hexagonal Nb₄AlGeC₂ in No. 187 by PET-OMat-S (machine-learned potential) → K0 180 GPa
orthorhombic Ba₂AlAu in No. 38 by PBEsol → K0 29 GPa
Ir2B3 in P63/mmc by PBEsol → K0 307 GPa
rhombohedral Ta₃Cr₂ in No. 166 by PBEsol → K0 227 GPa
orthorhombic FeRu₃Ga₁₂ in No. 38 by PBEsol → K0 121 GPa
Zr2RhGe in P21/m by PBEsol → K0 149 GPa
tetragonal Ca₄SbAs in No. 123 by HSE06 → K0 39 GPa
AuCu5Ga2 in I4/mmm by MACE-MPA-0 (machine-learned potential) → K0 128 GPa
orthorhombic MgZnSe₂ in No. 26 by PET-MAD-S 1.6 (machine-learned potential) → K0 53 GPa
rhombohedral Sr₂BiCl in No. 166 by AM05 → K0 25 GPa
orthorhombic ZnHg₃Se₂Te₂ in No. 35 by LDA → K0 64 GPa
rhombohedral In₃GaS₃Se₃ in No. 146 by r2SCAN → K0 75 GPa
rhombohedral Pb₂CdSnSe₄ in No. 166 by PET-OMat-S (machine-learned potential) → K0 49 GPa
orthorhombic TaIrAu in No. 44 by SevenNet-0 (machine-learned potential) (remark: doubtful: it relaxed to a cell whose proportions differ from the given one's by over 8%) → K0 166 GPa
rhombohedral Pb₅Se₄Te in No. 166 by PET-MAD-S 1.6 (machine-learned potential) → K0 45 GPa
Pd3MoSe5 in R3 by PBEsol → K0 95 GPa